Computed values

Ti3NbN4 (Pm-3m), (110) surface, ending in half a plane of Ti2N2 over TiNbN2 / r²SCAN / γ_surf: 2.18 J m⁻²
monoclinic HfO2 (P21/c), vacancy of Hf next to interstitial H / HSE (remark: v_Hf(-4) may not be converged) / binding energy of the complex for Fermi level in the middle of the gap (positive if bound): 2.64 eV
pyrochlore Lu2V2O7 (Fd-3m), (331) surface plane, terminated by 2 O, with O beneath / r²SCAN / work function φ: 3.78 eV
cubic Y2O3 (Ia-3), vacancy of Y next to interstitial H / HSE (remark: the host may rearrange around v_Y–H_i(+2); the host may rearrange around v_Y(+1)) / binding energy of the complex for V_Y^+ + H_i^+ ⇌ (V_Y–H_i)^2+ (positive if bound): 0.95 eV
CdCoCl4 (C2/m) / r2SCAN+U+rVV10 / minimum cobalt–chlorine bond distance d_min: 2.46 Å / minimum cadmium–chlorine bond distance d_min: 2.61 Å
stannite Cu2ZnSiS4 (I-42m), self-trapped electron / r²SCAN (remark: no self-trapped carrier was found) / polaron self-trapping energy: 0.00 eV
Ba8IrPt2Au (Cmmm), (110) surface, ending in Ba over Ba and 2 Pt / r²SCAN / work function φ: 2.10 eV
Sb1.25Bi0.75Se3 (Pnma), substitutionally disordered alloy / r2SCAN+rVV10 / average nearest-neighbor distance d(Sb–Se): 2.79 Å / average nearest-neighbor distance d(Bi–Se): 2.88 Å
4H-carborundum, Mg_Si-S_C pair / HSE (remark: shallow levels aren't counted) / highest thermodynamically stable charge state: 1 e / most negative thermodynamically stable charge state: 0 e
Ga5As3Se3 (Pmm2), interstitial As / r2SCAN+rVV10 with HSE06 band edges (remark: further charges may be stable) / number of unpaired spins in charge state +3: 0.00 / number of unpaired spins in charge state +1: 0.00 / number of unpaired spins in charge state 0: 1 / number of unpaired spins in charge state -1: 0.00
In0.375Ga0.625Se (R3m), substitutionally disordered alloy / r2SCAN+rVV10 / mean separation between nearest-neighbor indium atoms: 2.74 Å / average nearest-neighbor distance d(In–Ga): 2.61 Å / average nearest-neighbor distance d(In–Se): 2.64 Å / mean separation between nearest-neighbor gallium atoms: 2.46 Å / average nearest-neighbor distance d(Ga–Se): 2.47 Å
YMo2SbO9 (C2/c), Cr on Mo's site, site 8f at 0.25 0.19 0.7 / r2SCAN with HSE06 band edges (remark: further charges may be stable) / emission FWHM at 300 K for hole capture in charge state -1: 0.72 eV